First-principles data

At the PET-MAD-S 1.6 (machine-learned potential) level, ordered Ga0.5Al0.5N in R3m ((0001) plane strained biaxially by +1%) shows an E_strain of 3.267 meV/atom and a direction-averaged in-plane stress σ_ip (positive for tension) of 4.681 GPa.
According to r2SCAN meta-GGA, Ba3Sn2 in P43212 (ε = -1.5% along [001], all other strain components zero) has an E_strain of 1.963 meV/atom and a uniaxial stress (+ tensile, − compressive) of -0.897 GPa.
At the DFT (PBEsol) level, Pb3Ti2SnO9 in P4mm ((100) in-plane biaxial strain of +2%, no out-of-plane cell relaxation) shows an E_strain of 6.971 meV/atom and a direction-averaged in-plane stress σ_ip (positive for tension) of 4.472 GPa.
According to MACE-MPA-0+D3(BJ) (machine-learned potential), CdZn2S2Se in P3m1 ((0001) plane strained biaxially by -2.4%) has an E_strain of 8.935 meV/atom and a direction-averaged in-plane stress σ_ip (positive for tension) of -2.767 GPa.
At the SevenNet-0 (machine-learned potential) level, NaMnP in P4/nmm ((100) in-plane biaxial strain of -1.5%, no out-of-plane cell relaxation) shows an E_strain of 2.216 meV/atom and a direction-averaged in-plane stress σ_ip (positive for tension) of -1.406 GPa.
At the CHGNet 0.3.0 (machine-learned potential) level, Zr2CoNiSi4 in Pm ((001) plane strained biaxially by +1.5%) shows an E_strain of 2.498 meV/atom and a direction-averaged in-plane stress σ_ip (positive for tension) of 1.642 GPa.
According to r2SCAN meta-GGA, ordered Hf0.5Zr0.5O2 in P-4m2 ((001) plane strained biaxially by -1.5%) has an E_strain of 10.39 meV/atom and a direction-averaged in-plane stress σ_ip (positive for tension) of -9.521 GPa.
According to EAM (force field), purple plague (AuAl2) (uniaxial strain ε = +0.75% along [001]) has an E_strain of -0.148 meV/atom and a uniaxial stress (+ tensile, − compressive) of -0.320 GPa.
According to rigid-ion Morse (force field), MgZn3O4 in Cc (-2% biaxial strain in the (001) plane) has an E_strain of 4.070 meV/atom and a direction-averaged in-plane stress σ_ip (positive for tension) of -2.715 GPa.
At the rigid-ion Morse (force field) level, MgZn6O7 in R3m ((0001) plane strained biaxially by +3%) shows an E_strain of 15.80 meV/atom and a direction-averaged in-plane stress σ_ip (positive for tension) of 7.005 GPa.
According to PET-OMAD-S (machine-learned potential), HfWTi3C5 in R3m (uniaxial strain ε = +3% along [0001]) has an E_strain of 9.928 meV/atom and a uniaxial stress (+ tensile, − compressive) of 10.44 GPa.
According to MACE-MPA-0 (machine-learned potential), ordered NiGe0.25Si0.75 in R3 ((0001) plane strained biaxially by -0.5%) has an E_strain of 0.428 meV/atom and a direction-averaged in-plane stress σ_ip (positive for tension) of -1.187 GPa.
According to r2SCAN meta-GGA, NaLuS2 in R-3m (uniaxial strain ε = +4.5% along [1-100]) has an E_strain of 13.98 meV/atom and a uniaxial stress (+ tensile, − compressive) of 4.662 GPa.
According to PET-OMAD-S (machine-learned potential), K3Cl2Br in I4/mmm (uniaxial strain ε = +1% along [110]) has an E_strain of 0.363 meV/atom and a uniaxial stress (+ tensile, − compressive) of 0.350 GPa.
According to rev-vdW-DF2, SnSiO4 in Cmmm (+1.5% biaxial strain in the (001) plane) has an E_strain of 5.234 meV/atom and a direction-averaged in-plane stress σ_ip (positive for tension) of 5.314 GPa.
At the optB88-vdW level, ZrNbO4 in P-4m2 ((001) plane strained biaxially by +1.5%) shows an E_strain of 8.594 meV/atom and a direction-averaged in-plane stress σ_ip (positive for tension) of 8.186 GPa.
According to PET-OMat-S (machine-learned potential), Sr2HfTiO6 in Pmm2 ((010) plane strained biaxially by +3%) has an E_strain of 17.40 meV/atom and a direction-averaged in-plane stress σ_ip (positive for tension) of 6.285 GPa.
According to rVV10, PbZnO2 in P4mm (ε = +2.4% along [110], all other strain components zero) (remark: doubtful: it includes the strain energy of another functional's geometry) has an E_strain of 0.036 meV/atom.
At the MACE-MPA-0 (machine-learned potential) level, cubic WO3 (uniaxial strain ε = +1.2% along [111]) shows an E_strain of 1.096 meV/atom and a uniaxial stress (+ tensile, − compressive) of 2.042 GPa.
At the PBE+D3(BJ) level, NbW3Se6Te2 in Pm (+0.8% uniaxial strain along [010]) shows an E_strain of 0.626 meV/atom and a uniaxial stress (+ tensile, − compressive) of 1.258 GPa.
At the PET-MAD-S 1.6 (machine-learned potential) level, MoAs2 in C2/m (shear strain of +5.4% between the [001] and [010] directions) shows an E_strain of 12.95 meV/atom and a shearing stress (τ) of 4.439 GPa.
At the MACE-MPA-0 (machine-learned potential) level, BaSrFeBiO6 in F-43m ((001) plane strained biaxially by +2.4%) (remark: not the ground state) shows an E_strain of 10.60 meV/atom and a direction-averaged in-plane stress σ_ip (positive for tension) of 4.760 GPa.
At the GFN1-xTB (tight binding) level, TiVC2 in R-3m ((11-20) plane strained biaxially by +1%) shows an E_strain of 2.465 meV/atom and a direction-averaged in-plane stress σ_ip (positive for tension) of 4.151 GPa.
According to DFT (PBE), Sn2Ge2STe3 in Cm ((010) plane strained biaxially by -2%) has an E_strain of 5.356 meV/atom and a direction-averaged in-plane stress σ_ip (positive for tension) of -1.513 GPa.